Calculated properties

Task: estimate the rev-vdW-DF2 result for the bond-breaking step CH3OH* → CH3* + OH* on Ru(0001) with a pre-adsorbed (Cp) layer of 1.9 nm⁻² (1.59 nm² surface supercell).
Answer: C-O separation at the saddle point for the dissociating bond 2.08 angstrom, modulus of the imaginary harmonic frequency of the transition structure on a rigid slab 473 cm^-1, net QTAIM charge on the adsorbate in the transition state -0.38 e and ΔE_ZPE‡ for the forward reaction -0.18 eV